Calculated properties

Task: estimate the HSE06 result for PdYSi [Pmmn] (r2SCAN structure, axes a < c < b).
Answer: mean Fermi velocity 6.05 ×10⁵ m/s

Q: What does LAK give for YB6 [Pm-3m] (r2SCAN structure)?
A: The mean Fermi velocity is 10.8 ×10⁵ m/s.

Task: estimate the r2SCAN result for β1-AlCu₃ (r2SCAN structure) (remark: the lattice has imaginary phonons at 295 K in one or more functionals).
Answer: mean Fermi velocity 12.5 ×10⁵ m/s

Task: estimate the r²SCAN + spin-orbit coupling result for Pt3Ge [I4/mcm] (r2SCAN structure) (remark: the lattice has imaginary phonons at 295 K in one or more functionals).
Answer: mean Fermi velocity 2.81 ×10⁵ m/s